Calculations on defect chalcopyrite ZnGa2S4 in I-4 with r²SCAN yield a single-crystal elastic constant C16 of 1.0 GPa.

Calculations on Ca2BiO2(AsO4) in Cmc21, orthorhombic with r²SCAN yield a single-crystal elastic constant C44 of 35.8 GPa, a single-crystal elastic constant C55 of 36.1 GPa and a single-crystal elastic constant C66 of 14.5 GPa.

Calculations on Ca2BiSbO6 in R3, rhombohedral with r²SCAN yield a single-crystal elastic constant C11 of 226 GPa, a single-crystal elastic constant C12 of 112 GPa, a single-crystal elastic constant C13 of 87.2 GPa, a single-crystal elastic constant C33 of 134 GPa, a single-crystal elastic constant C44 of 58.8 GPa and a single-crystal elastic constant C14 of 1.1 GPa.

With r²SCAN and HSE06, we obtain for erbium copper oxide (Er2Cu2O5) in Pna21, orthorhombic a single-crystal elastic constant C44 of 52.7 GPa, a single-crystal elastic constant C55 of 76.0 GPa and a single-crystal elastic constant C66 of 35.4 GPa.

With r²SCAN, we obtain for cubic CsClO4 a single-crystal elastic constant C11 of 29.4 GPa, a single-crystal elastic constant C12 of 5.4 GPa and a single-crystal elastic constant C44 of 4.8 GPa.

Calculations on CsTi3O(PO4)(P2O7)2 in Cm, monoclinic with r²SCAN yield a single-crystal elastic constant C46 of 5.1 GPa.

With r²SCAN, we obtain for strontium lanthanum zirconium oxide (SrLa2ZrO6) in R3, rhombohedral a single-crystal elastic constant C11 of 223 GPa, a single-crystal elastic constant C12 of 120 GPa, a single-crystal elastic constant C13 of 67.0 GPa, a single-crystal elastic constant C33 of 118 GPa, a single-crystal elastic constant C44 of 46.8 GPa and a single-crystal elastic constant C14 of 3.0 GPa.

With r²SCAN, we obtain for Ca2ScAlS5 in Cmc21 a single-crystal elastic constant C44 of 30.6 GPa, a single-crystal elastic constant C55 of 35.8 GPa and a single-crystal elastic constant C66 of 36.1 GPa.

Calculations on zinc oxide (ZnO) in P63mc, hexagonal with r²SCAN yield a single-crystal elastic constant C11 of 210 GPa, a single-crystal elastic constant C12 of 134 GPa, a single-crystal elastic constant C13 of 108 GPa, a single-crystal elastic constant C33 of 234 GPa and a single-crystal elastic constant C44 of 36.0 GPa.

With r²SCAN+rVV10 and r²SCAN, we obtain for strontium tin sulfide (SrSn3S4) in Pm, monoclinic a single-crystal elastic constant C11 of 58.2 GPa, a single-crystal elastic constant C12 of 40.4 GPa, a single-crystal elastic constant C13 of 18.0 GPa, a single-crystal elastic constant C22 of 86.7 GPa, a single-crystal elastic constant C23 of 19.7 GPa and a single-crystal elastic constant C33 of 84.3 GPa.

With r²SCAN, we obtain for intermetallic Zr2RuPdBi2 in I-42d, tetragonal a single-crystal elastic constant C11 of 195 GPa, a single-crystal elastic constant C12 of 90.6 GPa, a single-crystal elastic constant C13 of 90.9 GPa, a single-crystal elastic constant C33 of 200 GPa, a single-crystal elastic constant C44 of 52.4 GPa and a single-crystal elastic constant C66 of 49.5 GPa.

Calculations on gold vanadium selenide (Au3VSe4) in P-43m, cubic with r²SCAN+rVV10 and r²SCAN yield a single-crystal elastic constant C11 of 62.2 GPa, a single-crystal elastic constant C12 of 22.5 GPa and a single-crystal elastic constant C44 of 11.3 GPa.

Calculations on strontium aluminum vanadium oxide (Sr2AlVO5) in Ima2, orthorhombic with r²SCAN+U and HSE06 yield a single-crystal elastic constant C11 of 186 GPa, a single-crystal elastic constant C12 of 100 GPa, a single-crystal elastic constant C13 of 81.0 GPa, a single-crystal elastic constant C22 of 246 GPa, a single-crystal elastic constant C23 of 85.0 GPa and a single-crystal elastic constant C33 of 261 GPa.

Calculations on MgFe(SeO4)2 in I-4m2, tetragonal with r²SCAN+U and HSE06 yield a single-crystal elastic constant C11 of 136 GPa, a single-crystal elastic constant C12 of 35.3 GPa, a single-crystal elastic constant C13 of 82.1 GPa, a single-crystal elastic constant C33 of 260 GPa, a single-crystal elastic constant C44 of 27.5 GPa and a single-crystal elastic constant C66 of 19.4 GPa.

Calculations on LaMg2H7 in P41212 with r²SCAN yield a single-crystal elastic constant C11 of 129 GPa, a single-crystal elastic constant C12 of 44.4 GPa, a single-crystal elastic constant C13 of 35.0 GPa, a single-crystal elastic constant C33 of 122 GPa, a single-crystal elastic constant C44 of 44.6 GPa and a single-crystal elastic constant C66 of 65.5 GPa.

Calculations on gallium aluminum vanadium oxide (GaAl2VO6) in R3, rhombohedral with r²SCAN+U and HSE06 yield a single-crystal elastic constant C15 of -1.7 GPa.

Calculations on Mg2ZnSe2S in Cmc21, orthorhombic with r²SCAN yield a single-crystal elastic constant C44 of 20.1 GPa, a single-crystal elastic constant C55 of 19.6 GPa and a single-crystal elastic constant C66 of 20.6 GPa.

Calculations on copper iron aluminum oxide (CuFeAlO4) in P21, monoclinic with r²SCAN+U and HSE06 yield a single-crystal elastic constant C46 of 3.6 GPa.

With r²SCAN, we obtain for AlAs3O9 in Cc a single-crystal elastic constant C44 of 38.5 GPa, a single-crystal elastic constant C55 of 49.4 GPa, a single-crystal elastic constant C66 of 59.1 GPa, a single-crystal elastic constant C15 of -18.7 GPa, a single-crystal elastic constant C25 of -2.8 GPa and a single-crystal elastic constant C35 of 0.6 GPa.

Calculations on TlMnAs3S6 in P31c with r²SCAN and PBEsol+U yield a single-crystal elastic constant C11 of 21.4 GPa, a single-crystal elastic constant C12 of 10.1 GPa, a single-crystal elastic constant C13 of 6.2 GPa, a single-crystal elastic constant C33 of 82.0 GPa, a single-crystal elastic constant C44 of 12.2 GPa and a single-crystal elastic constant C15 of 0.5 GPa.

With r²SCAN, we obtain for ScTaO4 in Pnc2 a single-crystal elastic constant C44 of 81.9 GPa, a single-crystal elastic constant C55 of 68.8 GPa and a single-crystal elastic constant C66 of 109 GPa.

Calculations on Ba5Re3O15Br in P63cm, hexagonal with r²SCAN yield a single-crystal elastic constant C11 of 94.2 GPa, a single-crystal elastic constant C12 of 40.4 GPa, a single-crystal elastic constant C13 of 41.7 GPa, a single-crystal elastic constant C33 of 89.7 GPa and a single-crystal elastic constant C44 of 22.9 GPa.

Calculations on La2Ag2O2TeS in P4mm, tetragonal with r²SCAN yield a single-crystal elastic constant C11 of 144 GPa, a single-crystal elastic constant C12 of 49.1 GPa, a single-crystal elastic constant C13 of 50.7 GPa, a single-crystal elastic constant C33 of 88.5 GPa, a single-crystal elastic constant C44 of 30.9 GPa and a single-crystal elastic constant C66 of 43.7 GPa.

Calculations on europium iridium phosphide (EuIr2P2) in P3221, trigonal with r²SCAN and PBEsol+U yield a single-crystal elastic constant C11 of 204 GPa, a single-crystal elastic constant C12 of 126 GPa, a single-crystal elastic constant C13 of 107 GPa, a single-crystal elastic constant C33 of 265 GPa, a single-crystal elastic constant C44 of 69.3 GPa and a single-crystal elastic constant C14 of 10.0 GPa.